Computed values

## amorphous indium gallium zinc oxide with an atomic ratio of In:Ga:Zn = 5:1:6, In atom (neighbours O at 2.08, 2.08, 2.11, 2.12 and 2.25 Å; nearest metal Zn at 3.07 Å; 2.55 Å from the defect) at interstitial H (charge +1; as a hydroxyl; nearest metals In at 2.5 Å, In at 2.6 Å, In at 2.7 Å, Ga at 2.7 Å and Zn at 3.0 Å)
DFT-r2SCAN results
remark: such values missed their lab check, which had only other elements; a learned potential made the glass
¹¹⁵In quadrupolar coupling constant C_Q: 169 MHz
η (EFG): 0.82

## BN (#216), interstitial molybdenum atom, defect conc. 1E20/cm³, charge 0
PBEsol (partly with r2SCAN force constants) + T-matrix and Boltzmann transport results
remark: the same calculation in r2SCAN missed its lab check; from a small supercell, whose images affect the defect strongly
average defect scattering rate of 3 THz phonons from the force-constant difference alone: 7.7 ns⁻¹
average defect scattering rate of 4 THz phonons from the force-constant difference alone: 44 ns⁻¹
average defect scattering rate of 6 THz phonons from the force-constant difference alone: 420 ns⁻¹
average defect scattering rate of 8 THz phonons from the force-constant difference alone: 300 ns⁻¹
average defect scattering rate of 12 THz phonons from the force-constant difference alone: 280 ns⁻¹
average defect scattering rate of 16 THz phonons from the force-constant difference alone: 270 ns⁻¹

## the aqueous cleavage of the Ge-Si bond of GeH2F-SiH3 (a cluster model of SiGe) by OH⁻, 3 further explicit waters, etchant at 1 mol/L, associative path
ωB97M-V/SMD//B3LYP-D4 results
remark: this method missed its lab check; no saddle was found, so a constrained structure stands in for it; in ωB97M-V/SMD it lies below a neighboring minimum, so is no barrier from that side
ΔG‡(TS1) vs. separated reactants (Ge–O formation, 25 °C): 29.4 kJ/mol

## SiH2Cl2* → SiHCl2* + H* step on Si-terminated TaSi2(10-12) at a N(CH3)2 precoverage of 3.9 nm⁻², cell cross-section 1.53 nm^2
RPBE//rev-vdW-DF2 results
remark: not checked against measurements; an adsorbed state may be short-lived; it may split as it lands; the layer rearranges into a higher form than its reference, and a lower one may exist; the surface itself rearranges
ΔE of reaction with adsorbates at infinite separation: 0.98 eV

## the aqueous cleavage of the Si-H bond of Si(SiH3)2(OH)-H (a cluster model of silicon) by F⁻ with NH4⁺, 3 further explicit waters, etchant at 1 mol/L, its parts already together, associative path
r2SCAN-D4/SMD//B3LYP-D4 results
remark: this method missed its lab check; the change with temperature is unreliable
log10 of the per-bond transition state theory rate in s⁻¹ at 80 °C with 1 M preformed etchant complex: 3.5

## polar orthorhombic (Pca21) ZrO2 with Ce on 12.5% of the cation sites, (111) film at +2% biaxial strain, one quasi-random Zr28Ce4O64 cell, uniform polarization reversal with oxygen crossing the cation planes, through Pbcm
r2SCAN+rVV10 results
mean anion displacement relative to the cations: 0.821 Å
effective charge per anion over the polarisation reversal path: -2.03 e

## 3C-GaP, chromium on the gallium site, lowest-energy configuration for each charge state
DFT-HSE06 results
remark: not checked against measurements
lowest eigenvalue of the elastic dipole tensor in charge state 0 (positive for lattice expansion): -2.1 eV
intermediate eigenvalue of the elastic dipole tensor in charge state 0 (positive for lattice expansion): -1.7 eV
highest principal component of the elastic dipole tensor, P_max (charge state 0, positive for expansion of the host): 4.7 eV

## C2H4 adsorbed on bare wurtzite-phase ZnO(10-10), coverage 0.75 × 10¹⁴ cm⁻², molecular state
HSE06-D3//r2SCAN+rVV10 results
adsorbate binding energy E_b (more negative = stronger binding): -0.76 eV